crystal; case; method; mean nearest-neighbor separation [Å]; shortest bond length from O to its first coordination sphere [Å]; largest O–ligand distance in the first coordination shell [Å]
Ruddlesden–Popper Sr₃Ti₂O₇; +1.5% shear, axes [100] and [001]; r2SCAN meta-GGA; 2.107; 1.943; 1.985